Calculated properties

r²SCAN predicts that Ba2 O16 Zr7 (R$\bar{3}$) has an average linear thermal expansion coefficient at 1000 K of 9.0 ppm/°C and an average linear thermal expansion coefficient at 1300 K of 9.1 ppm/°C.
r²SCAN gives A15 Mo3Ge (Pm-3n) an average linear thermal expansion coefficient at 1000 K of 7.0 ppm/°C and an average linear thermal expansion coefficient at 1300 K of 7.1 ppm/°C.
r²SCAN predicts that Al8 C3 N4 (R$\bar{3}$m) has an average linear thermal expansion coefficient at 1300 K of 7.1 ppm/°C.
Experiment gives HfB2 (P6/mmm) a linear thermal expansion coefficient of 5.7 10⁻⁶/K. r²SCAN predicts that AlB2-type HfB$_{2}$ has an average linear thermal expansion coefficient at 100 K of 1.8 ppm/°C, an average linear thermal expansion coefficient at 200 K of 3.6 ppm/°C, an average linear thermal expansion coefficient at 300 K of 5.0 ppm/°C, an average linear thermal expansion coefficient at 400 K of 5.9 ppm/°C, an average linear thermal expansion coefficient at 500 K of 6.4 ppm/°C and an average linear thermal expansion coefficient at 700 K of 6.9 ppm/°C.
r2SCAN+rVV10 gives Bi2 Mn1 Te4 (R$\bar{3}$m) an average linear thermal expansion coefficient at 100 K of 13.0 ppm/°C, an average linear thermal expansion coefficient at 200 K of 14.5 ppm/°C, an average linear thermal expansion coefficient at 300 K of 14.8 ppm/°C, an average linear thermal expansion coefficient at 400 K of 14.9 ppm/°C, an average linear thermal expansion coefficient at 500 K of 15.0 ppm/°C and an average linear thermal expansion coefficient at 700 K of 15.0 ppm/°C.
r²SCAN predicts that FeCoP (Pnma) has an average linear thermal expansion coefficient at 100 K of 7.1 ppm/°C, an average linear thermal expansion coefficient at 200 K of 12.6 ppm/°C, an average linear thermal expansion coefficient at 300 K of 14.5 ppm/°C, an average linear thermal expansion coefficient at 400 K of 15.4 ppm/°C and an average linear thermal expansion coefficient at 500 K of 16.0 ppm/°C.
r²SCAN gives Ruddlesden-Popper Ba2ZrO4 (I4/mmm) an average linear thermal expansion coefficient at 100 K of 7.2 ppm/°C, an average linear thermal expansion coefficient at 200 K of 9.4 ppm/°C, an average linear thermal expansion coefficient at 300 K of 10.3 ppm/°C, an average linear thermal expansion coefficient at 400 K of 10.8 ppm/°C, an average linear thermal expansion coefficient at 500 K of 11.1 ppm/°C and an average linear thermal expansion coefficient at 700 K of 11.3 ppm/°C.
r2SCAN+U gives ilmenite-type NiMnO$_{3}$ (R$\bar{3}$) an average linear thermal expansion coefficient at 100 K of 2.1 ppm/°C, an average linear thermal expansion coefficient at 200 K of 5.1 ppm/°C, an average linear thermal expansion coefficient at 300 K of 7.0 ppm/°C, an average linear thermal expansion coefficient at 400 K of 8.0 ppm/°C, an average linear thermal expansion coefficient at 500 K of 8.5 ppm/°C and an average linear thermal expansion coefficient at 700 K of 9.1 ppm/°C.
r2SCAN+U predicts that O1 Ti1 (P$\bar{6}$2m) has an average linear thermal expansion coefficient at 1000 K of 11.7 ppm/°C and an average linear thermal expansion coefficient at 1300 K of 11.9 ppm/°C.
r²SCAN predicts that L12 TaRh$_{3}$ has an average linear thermal expansion coefficient at 100 K of 5.0 ppm/°C, an average linear thermal expansion coefficient at 200 K of 7.0 ppm/°C, an average linear thermal expansion coefficient at 300 K of 7.5 ppm/°C, an average linear thermal expansion coefficient at 400 K of 7.7 ppm/°C, an average linear thermal expansion coefficient at 500 K of 7.8 ppm/°C and an average linear thermal expansion coefficient at 700 K of 7.9 ppm/°C.
r²SCAN gives Ir7 Sc4 Si6 (Im$\bar{3}$m) an average linear thermal expansion coefficient at 100 K of 4.6 ppm/°C, an average linear thermal expansion coefficient at 200 K of 7.0 ppm/°C, an average linear thermal expansion coefficient at 300 K of 7.7 ppm/°C, an average linear thermal expansion coefficient at 400 K of 8.1 ppm/°C, an average linear thermal expansion coefficient at 500 K of 8.2 ppm/°C and an average linear thermal expansion coefficient at 700 K of 8.4 ppm/°C.
r²SCAN gives Ca1 Ir1 O3 (Cmcm) an average linear thermal expansion coefficient at 1000 K of 9.8 ppm/°C and an average linear thermal expansion coefficient at 1300 K of 9.9 ppm/°C.
When TiSi2 (Fddd) is measured, the linear thermal expansion coefficient is 10.5 10⁻⁶/K (mean). r²SCAN predicts that hexagonal C40 TiSi$_{2}$ has an average linear thermal expansion coefficient at 100 K of 3.6 ppm/°C, an average linear thermal expansion coefficient at 200 K of 8.0 ppm/°C, an average linear thermal expansion coefficient at 300 K of 9.6 ppm/°C, an average linear thermal expansion coefficient at 400 K of 10.2 ppm/°C, an average linear thermal expansion coefficient at 500 K of 10.6 ppm/°C and an average linear thermal expansion coefficient at 700 K of 10.9 ppm/°C.
r²SCAN predicts that Bi2 Ge1 O5 (Cmc2$_{1}$) has an average linear thermal expansion coefficient at 1000 K of 11.4 ppm/°C and an average linear thermal expansion coefficient at 1300 K of 11.5 ppm/°C.
r²SCAN predicts that O12 Sc6 W1 (R$\bar{3}$) has an average linear thermal expansion coefficient at 1000 K of 9.1 ppm/°C and an average linear thermal expansion coefficient at 1300 K of 9.2 ppm/°C.
r²SCAN predicts that C3 Mg2 (Pnnm) has an average linear thermal expansion coefficient at 1000 K of 10.6 ppm/°C and an average linear thermal expansion coefficient at 1300 K of 10.8 ppm/°C.
r²SCAN predicts that Al5 Gd3 O12 (Ia$\bar{3}$d) has an average linear thermal expansion coefficient at 100 K of 2.3 ppm/°C, an average linear thermal expansion coefficient at 200 K of 4.9 ppm/°C, an average linear thermal expansion coefficient at 300 K of 6.5 ppm/°C, an average linear thermal expansion coefficient at 400 K of 7.3 ppm/°C, an average linear thermal expansion coefficient at 500 K of 7.8 ppm/°C and an average linear thermal expansion coefficient at 700 K of 8.3 ppm/°C.
r2SCAN+rVV10 gives ordered In$_{0.5}$Al$_{0.5}$Sb (I$\bar{4}$2d) an average linear thermal expansion coefficient at 100 K of 2.0 ppm/°C, an average linear thermal expansion coefficient at 200 K of 4.3 ppm/°C, an average linear thermal expansion coefficient at 300 K of 5.0 ppm/°C, an average linear thermal expansion coefficient at 400 K of 5.3 ppm/°C, an average linear thermal expansion coefficient at 500 K of 5.4 ppm/°C and an average linear thermal expansion coefficient at 700 K of 5.5 ppm/°C.
r²SCAN predicts that Al18 Mg3 Ta2 (Fd$\bar{3}$m) has an average linear thermal expansion coefficient at 100 K of 7.3 ppm/°C, an average linear thermal expansion coefficient at 200 K of 11.9 ppm/°C, an average linear thermal expansion coefficient at 300 K of 13.3 ppm/°C, an average linear thermal expansion coefficient at 400 K of 13.9 ppm/°C, an average linear thermal expansion coefficient at 500 K of 14.2 ppm/°C and an average linear thermal expansion coefficient at 700 K of 14.5 ppm/°C.
r2SCAN+rVV10 gives zinc-blende GaSb (F$\bar{4}$3m) an average linear thermal expansion coefficient at 1000 K of 6.9 ppm/°C and an average linear thermal expansion coefficient at 1300 K of 6.9 ppm/°C.
r²SCAN predicts that ordered Mg$_{0.125}$Zn$_{0.875}$Se (F$\bar{4}$3m) has an average linear thermal expansion coefficient at 1000 K of 8.5 ppm/°C and an average linear thermal expansion coefficient at 1300 K of 8.5 ppm/°C.
r²SCAN predicts that C1 V2 (P$\bar{3}$m1) has an average linear thermal expansion coefficient at 100 K of 1.8 ppm/°C, an average linear thermal expansion coefficient at 200 K of 4.2 ppm/°C, an average linear thermal expansion coefficient at 300 K of 5.4 ppm/°C, an average linear thermal expansion coefficient at 400 K of 6.1 ppm/°C, an average linear thermal expansion coefficient at 500 K of 6.4 ppm/°C and an average linear thermal expansion coefficient at 700 K of 6.9 ppm/°C.
r²SCAN predicts that Cu2 La1 (P6/mmm) has an average linear thermal expansion coefficient at 1000 K of 12.9 ppm/°C.
r²SCAN predicts that L12 FeNi$_{3}$ has an average linear thermal expansion coefficient at 100 K of 5.4 ppm/°C, an average linear thermal expansion coefficient at 200 K of 9.2 ppm/°C, an average linear thermal expansion coefficient at 300 K of 10.3 ppm/°C, an average linear thermal expansion coefficient at 400 K of 10.7 ppm/°C, an average linear thermal expansion coefficient at 500 K of 10.9 ppm/°C and an average linear thermal expansion coefficient at 700 K of 11.1 ppm/°C.
r2SCAN+U gives Ca5 O6 V1 (C2/m) an average linear thermal expansion coefficient at 1000 K of 13.0 ppm/°C and an average linear thermal expansion coefficient at 1300 K of 13.1 ppm/°C.
As measured, MoSi2 (I4/mmm) has a linear thermal expansion coefficient of 8.51 10⁻⁶/K (298 to 1273 K). r²SCAN predicts that β-MoSi$_{2}$ (P6$_{2}$22) has an average linear thermal expansion coefficient at 100 K of 2.7 ppm/°C, an average linear thermal expansion coefficient at 200 K of 5.9 ppm/°C, an average linear thermal expansion coefficient at 300 K of 7.2 ppm/°C, an average linear thermal expansion coefficient at 400 K of 7.7 ppm/°C, an average linear thermal expansion coefficient at 500 K of 8.0 ppm/°C and an average linear thermal expansion coefficient at 700 K of 8.2 ppm/°C.
r²SCAN gives full-Heusler Ni$_{2}$HfSn an average linear thermal expansion coefficient at 1000 K of 14.0 ppm/°C and an average linear thermal expansion coefficient at 1300 K of 14.1 ppm/°C.
r²SCAN predicts that Cu1 Mg1 O4 V1 (Cmcm) has an average linear thermal expansion coefficient at 1000 K of 15.1 ppm/°C.
r²SCAN predicts that FeB-type YPt (Pnma) has an average linear thermal expansion coefficient at 1000 K of 10.5 ppm/°C.
r²SCAN predicts that defect chalcopyrite ZnAl$_{2}$Se$_{4}$ has an average linear thermal expansion coefficient at 100 K of 4.5 ppm/°C, an average linear thermal expansion coefficient at 200 K of 7.1 ppm/°C, an average linear thermal expansion coefficient at 300 K of 8.0 ppm/°C, an average linear thermal expansion coefficient at 400 K of 8.4 ppm/°C, an average linear thermal expansion coefficient at 500 K of 8.6 ppm/°C and an average linear thermal expansion coefficient at 700 K of 8.7 ppm/°C.
r²SCAN gives Mg31 O32 Zn1 (Pm$\bar{3}$m) an average linear thermal expansion coefficient at 100 K of 2.6 ppm/°C, an average linear thermal expansion coefficient at 200 K of 8.0 ppm/°C, an average linear thermal expansion coefficient at 300 K of 10.8 ppm/°C, an average linear thermal expansion coefficient at 400 K of 12.1 ppm/°C, an average linear thermal expansion coefficient at 500 K of 12.8 ppm/°C and an average linear thermal expansion coefficient at 700 K of 13.5 ppm/°C.
r²SCAN predicts that BaTi6O13 (P-1) has an average linear thermal expansion coefficient at 100 K of 4.5 ppm/°C, an average linear thermal expansion coefficient at 200 K of 7.6 ppm/°C, an average linear thermal expansion coefficient at 300 K of 9.1 ppm/°C, an average linear thermal expansion coefficient at 400 K of 9.8 ppm/°C, an average linear thermal expansion coefficient at 500 K of 10.2 ppm/°C and an average linear thermal expansion coefficient at 700 K of 10.6 ppm/°C.